compound & symmetry & theory & remark & result \\
\hline
IrPd2Pt3 & C2/m & r2SCAN & - & real part of the dielectric constant at a wavelength of 633 nm -26; imaginary permittivity ε″ at 633 nm 23 \\
Ca3Zn8In3 & Immm, No. 71 & r2SCAN & - & interband imaginary permittivity ε″ at 3 eV 9.0; interband imaginary permittivity ε″ at 5 eV 4.7 \\
Ba2MgV2Si4O14 & P1, No. 1 & HSE06 & - & calculated min. direct gap 2.55 eV \\
HfTa5Mo6 & Immm, No. 71 & r2SCAN & - & real part of the dielectric constant at a wavelength of 633 nm -2.5; imaginary permittivity ε″ at 633 nm 14 \\
χ-WCo3 & - & r2SCAN & - & bulk modulus B_0 254 GPa \\
SrWF6 & R-3, No. 148 & HSE06 & - & largest sphere-integrated W moment magnitude 0.96 μ_B \\
HfMn3 & P3m1, No. 156 & r2SCAN & - & elastic tensor component C11 202 GPa; elastic tensor component C12 25.8 GPa; elastic tensor component C13 20.6 GPa; elastic tensor component C33 206 GPa; elastic tensor component C44 74.3 GPa; elastic tensor component C14 0.5 GPa \\
CuMoTeO6 & P-42_1m, No. 113 & r2SCAN+rVV10 & - & nearest-neighbour bond length d(Mo–O) 1.71 Å; nearest-neighbour bond length d(Te–O) 1.92 Å; nearest-neighbour bond length d(Cu–O) 2.03 Å \\
C2H8AsNO3 & P21 & r2SCAN+rVV10 & - & formation enthalpy -0.6 eV/atom \\
BaIrPdGe2 & I-4m2, No. 119 & r2SCAN & metallic, and in good metals electrons carry most of the heat & bulk-to-shear modulus ratio 2.26; speed of longitudinal sound waves 3.49 km/s; sound velocity v_T (shear mode) 1.84 km/s; mean sound velocity v_m 2.06 km/s; Debye temperature 218 K; minimum lattice thermal conductivity 0.51 W/m-K \\
Sc2Co2Zn & C2/c, No. 15 & r2SCAN & - & formation enthalpy -0.2 eV/atom \\
SrFeSbO5 & C2/c, No. 15 & r2SCAN+U & - & n-type DOS effective mass 2.9 m0; N_c at room temperature 1.2e+20 cm⁻³; energy separation to the next conduction band of the same spin 0.14 eV; m_h* 3.5 m0; hole density-of-states effective mass 3.4 m0; effective valence band density of states (300 K) 1.6e+20 cm⁻³ \\
K8Sb2Se & Immm & r2SCAN + SOC & - & magnitude of the valence-band spin splitting 0.00 meV; valence-band spin-splitting coefficient α 0.00 eV Å; conduction band spin-splitting energy 0.00 meV; conduction-band spin-splitting constant α 0.00 eV Å \\
LaAl8 & I4/mmm, No. 139 & r2SCAN & - & mean Bader basin volume V_Bader of La 22.6 Å^3; mean Bader basin volume V_Bader of Al 18.4 Å^3 \\
Ni2Zn3 & R-3m, No. 166 & r2SCAN & - & C_abs/V of a small sphere in water (400–700 nm) 19 μm²/μm³; C_abs/V of a small sphere in water (700–1350 nm) 5.2 μm²/μm³ \\
C6H8O4 & P1, No. 1 & r2SCAN+rVV10 & - & n-type DOS effective mass 4.3 m0; N_c at room temperature 2.3e+20 cm⁻³; splitting between the lowest and second-lowest conduction bands 2.79 eV; m_h* 7.6 m0; hole density-of-states effective mass 6.8 m0; effective valence band density of states (300 K) 4.4e+20 cm⁻³ \\
erbium ruthenate pyrochlore & - & HSE06 & 4f levels left out & calculated E_gap 1.6 eV \\
BaVSbO6 & P-31c, No. 163 & r2SCAN & - & effective mass of holes in the a–b plane 6.3 m0; hole mass parallel to the c-axis 3.2 m0 \\
RbK2CmV2O8 & P-3m1, No. 164 & r2SCAN & - & Cm 5f orbital occupancy per atom 7.1; ε_5f − E_VBM (Cm, occupied states) -0.65 eV; V 3d electron count per atom (filled states) 3.0; DOS-weighted average of E − E_VBM over occupied V 3d states -3.59 eV; O 2p electron count per atom (filled states) 4.9; DOS-weighted average of E − E_VBM over occupied O 2p states -2.54 eV \\
Rb3GaS3 & C2/m, No. 12 & r2SCAN & - & band gap E_g neglecting spin-orbit coupling (r2SCAN) 3.15 eV \\
Zr4NbC5 & I4/mmm, No. 139 & r2SCAN & - & Zr 4d contribution to N(E_F) in states per eV per Zr atom 0.18; Nb 4d contribution to N(E_F) in states per eV per Nb atom 0.40; C 2p contribution to N(E_F) in states per eV per C atom 0.19 \\
C4H3BrClN3 & P2_1/c, No. 14 & r2SCAN+rVV10 shifted to the HSE06 gap & - & refractive index along the b axis at 589 nm 1.66; n (λ = 589 nm, E at 20° to a) 1.85; refractive index (589 nm, 20° from c) 2.13 \\
Sc3Pd4Sn & P4/mmm, No. 123 & r2SCAN & - & mean Bader basin volume V_Bader of Sc 10.7 Å^3; mean Bader basin volume V_Bader of Pd 22.4 Å^3; mean Bader basin volume V_Bader of Sn 20.5 Å^3 \\
GdScSb & P4/nmm & r2SCAN+rVV10 & - & (ρλ)_max (worst transport axis) 321 ×10⁻¹⁶ Ω m²; spin polarization of the current 17 % \\